HSE06 predicts that a (010) slab of Cd4HgS3Te2 (Cm) (d_slab = 8.6 Å) has a mean distance to the nearest neighbour of 2.555 Å, a distance between the film's outermost nuclei of 7.485 Å and a shortest distance between two atoms of 2.472 Å. HSE06 gives a (001) slab of Hf2O6Ti (P42/mnm) (d_slab = 18.7 Å) a mean distance to the nearest neighbour of 1.949 Å, a distance between the film's outermost nuclei of 17.18 Å and a shortest distance between two atoms of 1.840 Å. HSE06 predicts that a (100) slab of O6Ti2V (Pnnm) (d_slab = 4.7 Å) has a mean distance to the nearest neighbour of 1.822 Å, a distance between the film's outermost nuclei of 4.335 Å and a shortest distance between two atoms of 1.808 Å. PBEsol gives a (11-20) slab of AgS6V3 (R-3) (d_slab = 10.9 Å) a mean distance to the nearest neighbour of 2.257 Å, a distance between the film's outermost nuclei of 10.40 Å and a shortest distance between two atoms of 2.167 Å. PBEsol gives the (010) surface of MnFe5Al6 (Cmmm) (12.1 Å film) a mean distance to the nearest neighbour of 2.452 Å, a distance between the film's outermost nuclei of 10.70 Å and a shortest distance between two atoms of 2.401 Å. HSE06 gives the (11-20) surface of Mg2Cd3STe4 (R3m) (4.5 Å film) a mean distance to the nearest neighbour of 2.642 Å, a distance between the film's outermost nuclei of 2.956 Å and a shortest distance between two atoms of 2.364 Å. r2SCAN predicts that a (010) slab of La5RuSn2 (Pbam) (d_slab = 12.5 Å) has a mean distance to the nearest neighbour of 2.977 Å, a distance between the film's outermost nuclei of 11.02 Å and a shortest distance between two atoms of 2.582 Å. HSE06 gives the (010) surface of Ga5NPAs3 (Imm2) (7.6 Å film) a mean distance to the nearest neighbour of 2.256 Å, a distance between the film's outermost nuclei of 7.163 Å and a shortest distance between two atoms of 1.912 Å.